First-principles data

At the r2SCAN meta-GGA level, In2GaAlP4 (space group R3m) (-1.6% biaxial strain parallel to (0001)) shows a conduction-band effective mass of 0.14 m_0.
At the DFT (PBEsol) level, Sr3TiSiO7 (space group I4mm) shows a conduction-band effective mass of 0.56 m_0.
At the PBEsol+U level, Mg3ZnHg2S4Se2 (space group P1) shows a conduction-band effective mass of 0.18 m_0.
At the DFT (PBEsol) level, KIrTe2 (space group R-3m) shows a conduction-band effective mass of 0.23 m_0.
According to HSE06 hybrid DFT, CsRbMgFeH6 (space group P3m1) (remark: doubtful) has a conduction-band effective mass of 0.51 m_0.
At the sX-LDA level, Be2Si2P3Bi (space group C2) shows a conduction-band effective mass of 0.22 m_0.
At the OFR2 level, AgSc4AlSe8 (space group P-42m) shows a conduction-band effective mass of 3.53 m_0.
According to GLLB-SC, Mg2Al2Se5 (space group P-3m1) (under 2 GPa pressure) (remark: doubtful: the result may have an error that comes from the set-up or the analysis) has a conduction-band effective mass of 0.39 m_0.
At the HSE06 hybrid DFT level, HfSnO4 (space group Pm) (remark: doubtful: the cells may differ in a second way, such as a distortion that only some of them made, so their differences needn't come from the stated change) shows a conduction-band effective mass of 0.33 m_0.
According to DFT (PBEsol), Mg2ZnBN3 (space group P63/mmc) has a conduction-band effective mass of 0.22 m_0.
At the r2SCAN meta-GGA level, KTlZn2As2 (space group P-3m1) (lattice parameters set to KTlZn2P2 values) shows a conduction-band effective mass of 0.32 m_0.
According to r²SCAN-L, AgTaO3 (space group C2/m) (under 3 GPa pressure) has a conduction-band effective mass of 0.53 m_0.
According to DFT (PBEsol), In2GeS5 (space group P1) has a conduction-band effective mass of 0.25 m_0.
At the TASK level, LiHfCoGe (space group F-43m) (remark: doubtful) shows a conduction-band effective mass of 1.10 m_0.
According to DFT (PBEsol), YAuOS (space group Cmme) (+2% biaxial strain parallel to (001)) (remark: doubtful) has a conduction-band effective mass of 0.20 m_0.
At the DFT (PBEsol) level, Rb3Cl2Br (space group P-3m1) (lattice parameters set to K3Cl2Br values) shows a conduction-band effective mass of 0.37 m_0.
According to mBJ, RaAgSF (space group P4/nmm) has a conduction-band effective mass of 0.43 m_0.
According to AK13, AgC4P3 (space group Ima2) (remark: doubtful: the gap is so narrow that the bands may be inverted) has a conduction-band effective mass of 0.28 m_0.
According to r²SCAN+D3(BJ), alpha-CF4 (under 3 GPa pressure) has a conduction-band effective mass of 0.65 m_0.
At the DFT-LDA level, C28H32CdO9 (space group C2) shows a conduction-band effective mass of 3.07 m_0.
According to r2SCAN meta-GGA, Ag3SnF7 (space group R3m) has a conduction-band effective mass of 0.47 m_0.
According to DFT-LDA, C4OS5 (space group Pc) (under 8 GPa pressure) has a conduction-band effective mass of 1.27 m_0.
According to r2SCAN meta-GGA, Ca2PN3 (space group Cmce) has a conduction-band effective mass of 0.59 m_0.
At the LAK level, Be4Mg2SeTe5 (space group Cm) (remark: doubtful) shows a conduction-band effective mass of 0.41 m_0.